Computed values

When CdGe2O5 (space group P-1) (at T = 300 K) is calculated with r2SCAN meta-GGA, the lattice thermal conductivity κL is 3.9 W/(m·K), the kL (no isotope scattering) is 3.9 W/(m·K), the lattice thermal conductivity at a crystallite size of 100 nm is 3.0 W/(m·K), the lattice thermal diffusivity αL is 1.4 mm²/s, the volumetric heat capacity at constant volume is 2.72 MJ/(m³ K) and the heat-capacity-weighted mean anharmonic linewidth relative to frequency (%) is 2.4.
When half-Heusler titanium cobalt antimonide (at T = 600 K) is calculated with r2SCAN meta-GGA, the lattice thermal conductivity κL is 12 W/(m·K), the kL (no isotope scattering) is 12 W/(m·K), the lattice thermal conductivity at a crystallite size of 100 nm is 8.0 W/(m·K), the lattice thermal diffusivity αL is 4.9 mm²/s, the volumetric heat capacity at constant volume is 2.42 MJ/(m³ K) and the heat-capacity-weighted mean anharmonic linewidth relative to frequency (%) is 0.86.
We ran r2SCAN meta-GGA on YAM (YAM) (at T = 300 K) and found that its κph ∥ a is 3.7 W/(m·K), its phonon thermal conductivity along b is 3.3 W/(m·K) and its κph ∥ c is 2.8 W/(m·K).
When Y2ScInS6 (space group R3) (at T = 600 K) is calculated with r2SCAN meta-GGA, the lattice thermal conductivity κL is 1.3 W/(m·K), the kL (no isotope scattering) is 1.3 W/(m·K), the lattice thermal conductivity at a crystallite size of 100 nm is 1.1 W/(m·K), the lattice thermal diffusivity αL is 0.77 mm²/s, the volumetric heat capacity at constant volume is 1.73 MJ/(m³ K) and the heat-capacity-weighted mean anharmonic linewidth relative to frequency (%) is 5.9.
When Cu2MgSiTe3S (space group Cm) (at 600 K) is calculated with r2SCAN+rVV10, the lattice thermal conductivity κL is 2.1 W/(m·K), the kL (no isotope scattering) is 2.2 W/(m·K), the lattice thermal conductivity at a crystallite size of 100 nm is 1.3 W/(m·K), the lattice thermal diffusivity αL is 1.3 mm²/s, the volumetric heat capacity at constant volume is 1.63 MJ/(m³ K) and the heat-capacity-weighted mean anharmonic linewidth relative to frequency (%) is 5.8.
When MnPtGeO6 (space group P-31c) (at 600 K) is calculated with r2SCAN+U, the κph ∥ a is 7.0 W/(m·K), the phonon thermal conductivity along b is 7.0 W/(m·K) and the κph ∥ c is 5.5 W/(m·K).
In experiments on ZnSe (F-43m), the thermal conductivity is 18 W/(m K) (300 K, CVD material). In experiments on ZnSe (cubic, F-43m), the thermal conductivity is 18 W/(m K) (single crystal). When zinc selenide (space group R3m) (at T = 300 K) is calculated with r2SCAN meta-GGA, the κph ∥ a is 15 W/(m·K), the phonon thermal conductivity along b is 15 W/(m·K) and the κph ∥ c is 14 W/(m·K).
We ran r2SCAN meta-GGA on SbO(AsO4) (space group P2_12_12_1) (at T = 300 K) and found that its κph ∥ a is 9.4 W/(m·K), its phonon thermal conductivity along b is 3.8 W/(m·K) and its κph ∥ c is 5.1 W/(m·K).
We ran r2SCAN meta-GGA on AgNb3O8 (space group Ibam) (at T = 300 K) and found that its κph ∥ a is 2.4 W/(m·K), its phonon thermal conductivity along b is 2.1 W/(m·K) and its κph ∥ c is 1.9 W/(m·K).
When In2VTe4 (space group P-3m1) (at T = 300 K) is calculated with r2SCAN+rVV10, the lattice thermal conductivity κL is 5.8 W/(m·K), the kL (no isotope scattering) is 5.9 W/(m·K), the lattice thermal conductivity at a crystallite size of 100 nm is 3.2 W/(m·K), the lattice thermal diffusivity αL is 4.7 mm²/s, the volumetric heat capacity at constant volume is 1.22 MJ/(m³ K) and the heat-capacity-weighted mean anharmonic linewidth relative to frequency (%) is 1.1.
We ran r2SCAN+U on Cr2WF8 (space group P-1) (at 300 K) and found that its κph ∥ a is 3.6 W/(m·K), its phonon thermal conductivity along b is 1.7 W/(m·K) and its κph ∥ c is 2.4 W/(m·K).
When Ba3MgPtO6 (space group R-3c) (at T = 300 K) is calculated with r2SCAN meta-GGA, the κph ∥ a is 4.2 W/(m·K), the phonon thermal conductivity along b is 4.2 W/(m·K) and the κph ∥ c is 6.4 W/(m·K).